PET-OMAD-S (machine-learned potential) gives the potassium sulfide KS (space group P63/mmc) a cell volume per atom of 29.1 Å³/atom.
HSE06 hybrid DFT gives BaIn4GeSi2 (space group P4/mmm) a cell volume per atom of 25.9 Å³/atom.
optB88-vdW predicts that Cs2B2ZrO6 (space group R-3m) (remark: doubtful: it relaxed to a cell whose proportions differ from the given one's by over 8%) has a cell volume per atom of 15.4 Å³/atom.
r2SCAN meta-GGA predicts that Li5NBr2 (space group Immm) (at 8 GPa) has a cell volume per atom of 14.1 Å³/atom.
r2SCAN+D4 gives the barium aluminum selenide BaAl2Se4 (space group Ama2) a cell volume per atom of 29.9 Å³/atom.
r2SCAN meta-GGA gives In5Ga2Sb3As4 (space group R3m) a cell volume per atom of 29.6 Å³/atom.
r2SCAN meta-GGA predicts that MnZnP2O7 (space group C2) has a cell volume per atom of 11.1 Å³/atom.
HSE06 hybrid DFT gives In2B3As3Sb2 (space group Imm2) (at 16 GPa) a cell volume per atom of 17.7 Å³/atom.
GGA-PBEsol gives the potassium cadmium thorium sulfide K2CdThS4 (space group P2/m) a cell volume per atom of 25.7 Å³/atom.
r2SCAN meta-GGA gives InSi (space group Cmcm) a cell volume per atom of 22.2 Å³/atom.
r2SCAN meta-GGA predicts that the lanthanum iridium oxide La6IrO12 (space group R-3) has a cell volume per atom of 16.0 Å³/atom.
PET-OMAD-S (machine-learned potential) predicts that the copper thallium aluminum sulfide Cu2TlAlS4 (space group I-42m) has a cell volume per atom of 19.8 Å³/atom.